When a C atom (in C3H9O5Si; bonded to 3 H and O; one of 3 alike) of the adsorbed product of the step O-SiMe(OMe)2* + O3 → O-Si(OMe)2(OOOMe)* (earlier: SiMe(OMe)3 binds at O-H and loses OMe as MeOH) on α-cristobalite SiO2(101) with 4.9 single silanols per nm² (coverage 0.61 per nm²) is calculated with PBEsol ΔSCF on r²SCAN+rVV10 geometries (remark: not checked against measurements; the product may have lower forms), the core-level C 1s binding-energy shift (relative to C bonded to 3 H and O in gaseous SiMe(OMe)3) is 0.19 eV. When a C atom (bonded to H, 2 C and Mg; C-C 1.42 Å, C-Mg 2.31 Å; one of 5 alike) of intact adsorbed MgCp2 on monoclinic HfO$_{2}$($\bar{1}$11) fluorinated to 18.3 F atoms/nm² (adsorption density 0.76 nm⁻²) is calculated with r²SCAN ΔSCF on r²SCAN+rVV10 geometries (remark: not checked against measurements; the surface is metastable, as it has a lower form; partly dissociated, with a bond stretched by over 18%; a bond of the surface opens), the core-level C 1s binding-energy shift (relative to C bonded to H, 2 C and Mg in gaseous MgCp2) is 0.65 eV, the initial-state part of the C 1s shift (relative to C bonded to H, 2 C and Mg in gaseous MgCp2) is 1.40 eV and the final-state (screening) part of the C 1s shift (relative to C bonded to H, 2 C and Mg in gaseous MgCp2) is -0.75 eV. When a C atom (in C16H41HfN4; bonded to 3 H and C; one of 8 alike) of reacted Hf(NEt2)4 (turned into C16H41HfN4 (with H from the slab, on O)) on amorphous Al$_{2}$O$_{3}$ surface with OH at an areal density of 7.2 nm⁻² (adsorption density 0.45 nm⁻²) is calculated with HSE06 ΔSCF on r²SCAN+rVV10 geometries (remark: not checked against measurements; one small patch, and a learned potential made the glass; the surface is metastable, as it has a lower form; other products may be lower), the core-level C 1s binding-energy shift (relative to C bonded to 3 H and C in gaseous Hf(NEt2)4) is -0.13 eV. We ran PBEsol ΔSCF on r²SCAN+rVV10 geometries on a C atom (in C9H17HfN2; bonded to H, 2 C and Hf; one of 5 alike) of reacted HfCp(NMe2)3 (split into C9H17FHfN2 (with F from the slab, with no bond to the surface) and C2H6N (on Si)) on Si(100)-(2×1) with two F atoms per dimer, one at each end (adsorption density 0.85 nm⁻²) (remark: not checked against measurements; other products may be lower) and found that its core-level C 1s binding-energy shift (relative to C bonded to H, 2 C and Hf in gaseous HfCp(NMe2)3) is 0.46 eV.